Simulation summary

With DD-r2SCANH with spin-orbit coupling, we obtain for vacancy-ordered double perovskite Cs2HfI6 a theoretical band gap of 3.71 eV.
With DFT (r2SCAN), we obtain for CsZn4P3 [#123] (remark: without LO-TO splitting) a top zone-centre optical mode of 319 cm^-1.
With rev-vdW-DF2, we obtain for Ge7Sb2Se10 [#8] an atomic volume of 24.0 Å^3/atom.
Calculations on CsCuZrSe3 [#63] with r2SCAN, of the electrons alone yield a birefringence δ of 1.036 and a RI of 2.914.
Calculations on CaMg4Tl2Ge [#123] with DFT (r2SCAN) yield a highest zone-centre vibrational wavenumber excluding the longitudinal-optical (LO) shift of 267 cm^-1, a minimum optical vibrational frequency of 39 cm^-1 and a Ca vibrational wavenumber (in phase with its own images) of 102 cm^-1.
With hybrid DFT (HSE06), we obtain for SrCaZnBiAs [#36] an atomic volume of 28.6 Å^3/atom.
Calculations on NaHTeO3 [#2] with hybrid DFT (HSE06) yield a theoretical direct band gap of 5.27 eV, a theoretical band gap in the presence of spin-orbit coupling of 4.37 eV, a crystallographic density Dx of 3.55 g/cm³ and a formation energy ΔEcp relative to the most competing phases of 63 meV atom⁻¹.
Calculations on K2IrH6 [#225] with DFT (r2SCAN) yield a net spin moment of 0.00 Bohr magnetons per atom.
With r2SCAN+rVV10, we obtain for RbInS2 [I4/mcm] (element: In) a Vzz(In) of -6.65 10²¹ V/m², an EFG asymmetry parameter η at In of 0.00, a ¹¹⁵In quadrupole coupling constant of 124.17 MHz and a highest ¹¹⁵In NQR frequency of 20.70 MHz.
Calculations on Rb3Nb2O6 [I4/mmm] with DFT-PBEsol yield a logarithmic average phonon frequency ω_log of 26.9 meV and a product λ⟨ω²⟩ of EPC constant and mean square phonon frequency of 462 meV².
Calculations on Ba3Ir(CN)3 [#176] with Boltzmann equation in r2SCAN yield an average lattice thermal conductivity at 300 K from the Boltzmann transport equation with r2SCAN of 1.93 W/m·K.
Calculations on ScTiTaO6 [#14] with DFT (r2SCAN) yield a net spin moment of 0.00 Bohr magnetons per atom.
With DFT (r2SCAN), we obtain for SrPa2Pt3P3 [#187] a net transport spin polarization along the majority-spin direction of 0.0 %, a smallest principal plasma frequency of 1.32 eV, a maximum directional plasma frequency ωp,max of 1.34 eV, a ρ × λ of 41.9 10⁻¹⁶ Ω m², a best-axis resistivity scaling figure of merit ρ0 × λ of 40.4 10⁻¹⁶ Ω m² and a highest ρλ among the transport axes of 42.6 10⁻¹⁶ Ω m².
With r2SCAN+rVV10, we obtain for ZnPo [#216] a net spin moment of 0.00 Bohr magnetons per atom.
Calculations on TaVH4 [#166] with DFT (r2SCAN) yield a highest magnetic moment on any atom of 1.26 Bohr magnetons, a μ0M of 0.00 T, an unsigned degree of spin polarisation at EF of 0.0 % and an energetic preference for ferromagnetism over the lowest-lying alternative ordering of -93 meV per magnetic atom.
With r2SCAN, for the best-conducting or the mean polarisation, we obtain for PdTl [#194] an Epl of the lowest plasmon mode (best-conducting or average polarization) of 8.32 eV.